Q: What does DFT-PBEsol give for intermetallic Ce₂Ni₂Sn (Immm)?
A: The energy of formation is -0.5 eV/atom.

Q: What does vdW-DF-cx give for intermetallic Li₃Au₈ (C2/m) (remark: doubtful: it includes the strain energy of another functional's geometry)?
A: The energy of formation is -0.3 eV/atom.

Q: What does DFT-r2SCAN give for Li3AgCu2P2S8 (C2)?
A: The energy of formation is -0.7 eV/atom.

Task: estimate the SevenNet-l3i5 (machine-learned potential) result for intermetallic Fe₃Pt₄Cu (P4/mmm).
Answer: energy of formation -0.2 eV/atom

Task: estimate the SevenNet-0 (machine-learned potential) result for La₂YO₃ (lanthanum yttrium oxide) (P-3m1).
Answer: energy of formation -2.9 eV/atom

Q: What does DFT (LDA) give for ordered Ba₀.₅Sr₀.₅PdTe (Pc) (remark: doubtful: it includes the strain energy of another functional's geometry)?
A: The energy of formation is -1.1 eV/atom.

Task: estimate the SG4 result for TiRh₄ZnInGa (I-4m2) (remark: doubtful: it includes the strain energy of another functional's geometry).
Answer: energy of formation -0.7 eV/atom

Task: estimate the DFT-HSE06 result for Cd3Zn4Te7 (R3m) (remark: doubtful: it includes the strain energy of another functional's geometry).
Answer: energy of formation -0.6 eV/atom

Q: What does SOGGA give for Ce₂Cu₂O₂TeS (Imma) (remark: doubtful: it includes the strain energy of another functional's geometry)?
A: The energy of formation is -1.8 eV/atom.

Q: What does DFT-HSE06 give for silver antimony sulfide (Pnma)?
A: The energy of formation is -0.2 eV/atom.
When AgSbS2 (phase not stated) is measured, the formation enthalpy is -103 kJ/mol, or -0.267 eV/atom (298 K, EMF).

Task: estimate the DFT-PBEsol result for NbNO (C2/m).
Answer: energy of formation -1.8 eV/atom

Q: What does DFT-HSE06 give for intermetallic MgZrAg (P4/nmm) (remark: doubtful: it includes the strain energy of another functional's geometry)?
A: The energy of formation is -0.2 eV/atom.

Task: estimate the rev-vdW-DF2 result for Sc₄TeSe₃Cl₄ (Fmm2).
Answer: energy of formation -1.9 eV/atom

Q: What does DFT (LDA) give for CuSnSb2 (I-42d) (remark: doubtful: it includes the strain energy of another functional's geometry)?
A: The energy of formation is 0.1 eV/atom.

Task: estimate the DFT-r2SCAN result for barium triselenide (Cmcm).
Answer: energy of formation -1.2 eV/atom

Q: What does PET-MAD-S 1.6 (machine-learned potential) give for RuSeTe (P2₁3)?
A: The energy of formation is -0.5 eV/atom.